Computed values

We ran r2SCAN+rVV10 and r2SCAN on Ba5Se4S (space group Immm, orthorhombic) and found that its hole polaron coupling constant (Froehlich alpha) is 2.78, its stabilisation energy of the hole polaron is 68 meV, its polaron-renormalised hole mass is 1.4 m_e and its average LO phonon energy is 23 meV.

When Zr3WN6 (space group Cmc21, orthorhombic) is calculated with r2SCAN, the average phonon frequency of the Zr atoms is 201 1/cm, the average phonon frequency of the W atoms is 202 1/cm and the average phonon frequency of the N atoms is 524 1/cm.

We ran r2SCAN + SOC on electrons in ZnH4C4O4 (space group C2/c, monoclinic) and found that its Seebeck coefficient (1e+18 cm⁻³ doping, 900 K) is -830 uV/K, its Seebeck coefficient (1e+19 cm⁻³ doping, 900 K) is -631 uV/K, its Seebeck coefficient (1e+20 cm⁻³ doping, 900 K) is -433 uV/K and its Seebeck coefficient (1e+21 cm⁻³ doping, 900 K) is -234 uV/K.

When 6H-SiC (space group P63mc) is calculated with r2SCAN, the ε(0) is 10. Experiment gives it a static permittivity of 10 (6H, 300 K).